With MS-PBEl, we obtain for NiIr$_3$La$_2$As$_2$P$_2$ in P$\bar{4}$m2, tetragonal (1/1 superlattice) a density of states within about 0.4 eV of the Fermi energy of 0.592 states/eV per atom.
Calculations on Fe$_2$SiSe in Cmcm, orthorhombic with r²SCAN yield a density of states within about 0.4 eV of the Fermi energy of 0.666 states/eV per atom, a spin polarisation of the electronic states near the Fermi level of -22.05 % and a maximum local spin moment of 2.684 μ_B.
With rMS-RPBEl, we obtain for TaZrInGa in P4mm a density of states within about 0.4 eV of the Fermi energy of 0.477 states/eV per atom.
Calculations on silver(I,III) oxide in C2/m, monoclinic with vdW-DF-C09 yield a density of states within about 0.4 eV of the Fermi energy of 0.494 states/eV per atom.
With TM, we obtain for In$_3$Hf in I4/mmm, tetragonal a density of states within about 0.4 eV of the Fermi energy of 0.328 states/eV per atom.
With r²SCAN, we obtain for CrFeIrPt in Pmm2 (1 + 1 superlattice) (remark: not the ground state) a density of states within about 0.4 eV of the Fermi energy of 0.892 states/eV per atom, a spin polarisation of the electronic states near the Fermi level of 20.46 % and a maximum local spin moment of 3.323 μ_B.
Calculations on WCrZn$_2$N$_4$ in P3m1, trigonal (1/1 superlattice) with r²SCAN yield a density of states within about 0.4 eV of the Fermi energy of 0.118 states/eV per atom.
With TM, we obtain for Nb2IrPtSi2 in P21/c (2 + 2 superlattice) a density of states within about 0.4 eV of the Fermi energy of 0.466 states/eV per atom.
Calculations on Cu$_2$As$_2$SeS in P2$_1$/c, monoclinic (2/2 superlattice) with r²SCAN yield a density of states within about 0.4 eV of the Fermi energy of 0.096 states/eV per atom.
With WC, we obtain for ordered Zr$_{1.5}$Ti$_{1.5}$Sn in P$\bar{6}$m2, hexagonal (1/1 superlattice) a density of states within about 0.4 eV of the Fermi energy of 1.183 states/eV per atom.
With WC, we obtain for Sn$_2$In$_4$AgLiSr$_2$ in Amm2, orthorhombic (1/1 superlattice) a density of states within about 0.4 eV of the Fermi energy of 0.256 states/eV per atom.
Calculations on PbW$_3$ in Pm$\bar{3}$n, cubic with AM05 yield a density of states within about 0.4 eV of the Fermi energy of 0.559 states/eV per atom.